DFT results

Compound; Space group; System; Theory; Remark; Result; experiment
C; Fd-3m; (110) surface, 13.8 Å film, hydrogen-capped; HSE06@PBE; -; calculated minimum direct band gap 2.705 eV; bulk C (diamond, Fd-3m): smallest direct gap = 7.12 eV (single crystal, 133 K, reflectance)
MoTi3N2; Imm2, #44; -; PET-OMat-S (machine-learned potential); without LO-TO splitting; ω_max(Γ) 633 cm-1; -
HfTa2Si6; C222; -; DFT (r2SCAN); -; cell volume per atom 15 Å^3/atom; -
CrS2 (chromium disulfide); I-42d, #122; -; DFT-PBE; -; cell volume per atom 24 Å^3/atom; -
InGaZnO4 (IGZO); R3m, #160; Si_Ga, 1 of 4 replaced; DFT-PBEsol; -; substitution energy -1.1 eV; -
CdAs; Pbca, #61; -; PET-OMat-S (machine-learned potential); -; E_f -0.1 eV/atom; -
Li2TaNbO6; R3; neutral O interstitial, 40-atom cell, from the pure elements; DFT-PBE; doubtful: it includes the strain energy of another functional's geometry; formation energy 2.0 eV; -
MgSiO3; C2/m; -; PBE+D3(BJ); -; average electron effective mass 0.38 m0; -
Hf3SSe4Te; P3m1, #156; Se_S⁰, periodic cell with 36 atoms; DFT-PBE; -; D(E) averaged from about 0.4 eV below to about 0.4 eV above EF 0.138 states/eV per atom; -
TiVSi4; F222; (110) surface, 4.1 Å film; DFT-PBE; -; surface formation energy 1.8 J/m^2; -
WVTaN3; P-6, #174; Nb_Ta, Nb doping level: 25%; DFT (r2SCAN); -; "a 5.098 Å; c-axis length 2.815 Å; average distance from the impurity site to the 6 nearest atoms 2.146 Å; change in average atomic volume -0.018 %"; -
PbSnGe6S3Se5; -; nanosheet; DFT-PBEsol; -; harmonic mean of the directional hole effective masses 0.390 m0; -
ordered Ta0.5Nb0.5Al3; P4/mmm, #123; W_Nb, 1 of 4 replaced; revPBE; doubtful: it includes the strain energy of another functional's geometry; substitution energy 1.3 eV; -
AlN (aluminum nitride); R-3m, #166; V_N⁰, biaxial ε∥ = +0.8% on (111), 32 atoms/cell; DFT-PBEsol; -; "average outward displacement of the defect's nearest neighbors 0.000 Å; maximum atomic displacement in the host lattice 0.024 Å"; -
NbMoS2Se2; P-6m2; P substituting for S, 1 in 8; DFT (LDA); doubtful; D(E) averaged from about 0.4 eV below to about 0.4 eV above EF 0.413 states/eV per atom; -
AlGaIn2O6; R3, #146; Cd_Al, 1 of 4 replaced; DFT-PBE; -; "a 5.340 Å; c-axis length 14.13 Å; average distance from the impurity site to the 6 nearest atoms 2.257 Å; change in average atomic volume 3.246 %"; -
ordered InP0.5Sb0.5; Pmm2, #25; -; DFT-PBE; -; "a 4.459 Å; lattice parameter b 4.460 Å; c-axis length 25.14 Å"; -
ordered Ge0.125Si0.875; P-42m, #111; P_Ge, (001)-oriented, in-plane biaxial strain of -2.25%, 1 of 4 sites doped; DFT-PBE; doubtful: it includes the strain energy of another functional's geometry; substitution energy -0.1 eV; -
SiCO4; C2221; -; DFT-PBE; -; "a 6.338 Å; lattice parameter b 6.343 Å; c-axis length 6.305 Å; D_calc 2.728 g/cc; nearest-neighbor distance averaged over all atoms 1.433 Å; smallest interatomic separation 1.389 Å"; -
Zr3CN; R3c, #161; Se_N, 1 of 6 replaced; DFT-PBEsol; -; D(E) averaged from about 0.4 eV below to about 0.4 eV above EF 0.594 states/eV per atom; -
GeSi5; Imm2, #44; -; DFT-PBE; -; cell volume per atom 21 Å^3/atom; -
ordered MgTe0.5S0.5; P4/mmm, #123; -; PET-OMAD-S (machine-learned potential); -; cell volume per atom 22 Å^3/atom; -
cubic niobium monocarbide(110) slab; -; 14.3 Å thick film; DFT-PBEsol; -; DOS at EF 0.431 states/eV per atom; -
M-yttrium tantalate; -; -; DFT-PBEsol; doubtful; average electron effective mass 1.35 m0; -
Co2ZrSi2; I4/mmm; -; PET-OMat-S (machine-learned potential); -; E_f -0.8 eV/atom; -
NbTaSc2Sr4O12; I4/mmm, #139; -; DFT-PBE; doubtful: it includes the strain energy of another functional's geometry; E_f -3.1 eV/atom; -
Pt2KSe3; R-3m, #166; V_Se⁰, 24-atom cell, μi = μi(pure element); DFT-PBE; -; formation energy 2.6 eV; -
ScInN2; P4/mmm; -; HSEsol; -; calculated E_gap 1.6 eV; -
ordered Sn0.6Ge0.4(100) slab; P4/mbm, #127; 8.0 Å thick film; DFT-PBE; -; D(E) averaged from about 0.2 eV below to about 0.2 eV above EF 0.429 states/eV per atom; -
FeNi3; I4/mmm, #139; -; DFT (r2SCAN); -; "D(E) averaged from about 0.2 eV below to about 0.2 eV above EF 0.850 states/eV per atom; Fermi velocity averaged over the Fermi surface 2.811 10⁵ m/s; spin polarization ratio near the Fermi energy -67.78 %; maximum site-projected spin moment 3.082 Bohr magnetons"; FeNi3 (Cu3Au type, Pm-3m): ordered moment = 2.99 μB (for Fe, ordered state)
Hg2P3Cl; C2/c; (001) surface, 11.2 Å film; DFT-PBE; doubtful: it includes the strain energy of another functional's geometry; surface formation energy 0.6 J/m^2; -
Zn4HgCdTe6; P3m1, #156; Hg_Te⁰ (site 1 of 6), 36-atom cell, μi = μi(pure element); DFT-PBE; -; formation energy 2.7 eV; -